- polar orthorhombic (Pca21) ZrO2 with La on 6.25% of the cation sites and Cl on 3.12% of the anion sites, stress-free, one quasi-random Zr30La2O62Cl2 cell: r2SCAN+rVV10 average Z*_Born(La) 4.35 e, average Z*_Born(Zr) 5.35 e, average Z*_Born(O) -2.69 e, average Z*_Born(Cl) -1.19 e